DFT results

rhombohedral FO4Pa2 [R-3m] by HSE06 hybrid DFT -> theoretical band gap 0.0 eV
Ba5NbN5 [Pbcm] by r2SCAN meta-GGA -> nearest neighbours (Nb–N) 1.95 Å, nearest neighbours (Ba–N) 2.55 Å
orthorhombic Br5Cl7Sr6 [Amm2] by r2SCAN+rVV10 -> volume 35 Å³/atom
YAgTe2 [P3m1] by r2SCAN+rVV10 -> theoretical least direct gap with spin-orbit coupling 1.77 eV
monoclinic Pa2PuS6 [C2/m] by r2SCAN+rVV10 -> magnetisation 0.28 T, spin polarisation at Fermi level 100 %
orthorhombic La3Pd2Si4Zn2 [Immm] by r2SCAN meta-GGA -> wavelength (dip in reflectance) 650 nm, reflectance (dip in reflectance) 45 %
orthorhombic CoSbSe [Pmn21] by r2SCAN meta-GGA -> field gradient Vzz (Co) -1.34 ×10²¹ V/m², field gradient's asymmetry (Co) 0.90, quadrupole coupling size (Co) 13.6 MHz, highest NQR line (Co) 2.66 MHz, field gradient Vzz (Sb) 36.0 ×10²¹ V/m², field gradient's asymmetry (Sb) 0.18
rhombohedral AlBe2F8Rb [R-3m] by r2SCAN meta-GGA -> energy above hull 23 meV/atom, cohesive energy 5.14 eV/atom, density 2.75 g/cm³